First-principles data

Calculations on AuNi5Sn2 [I4/mmm] with SevenNet-l3i5 (machine-learned potential) yield a ΔEf of -0.12 eV per atom.
Calculations on In3AlN2Sb2 [Pm] with HSE06 yield a ΔEf of -0.13 eV per atom.